Calculated properties

Calculations on orthorhombic AlGe<sub>2</sub>O<sub>6</sub>H (space group Pnma) (gap: G0W0, wavelength: 589, thickness: 500) with r2SCAN with independent particles and G0W0's gap yield a difference in optical absorption threshold between polarizations of 1.01 eV, an abs. coeff. (589 nm) of 0.00 per μm, a maximum theoretical power conversion efficiency (PCE) of a solar absorber layer 500 nm thick of 0.0 %, a high-frequency dielectric constant ε<sub>∞</sub> in the independent-particle approximation of 3.19 and a constringence of 75.6. When Mn2LaBaO6 (P4/mmm) is measured, the saturation moment per atom is 0.6 μB (A-site ordered perovskite, tetragonal, in 5 T field, magnetization). With r2SCAN, we obtain for double perovskite Mn<sub>2</sub>LaBaO<sub>6</sub> a max. atomic moment of 2.99 Bohr magnetons, a saturation magnetisation μ_0M_s of 0.69 T, a Fermi-level spin polarization magnitude of 100 % and an E(lowest non-FM order) − E(FM) of 22 meV per magnetic atom.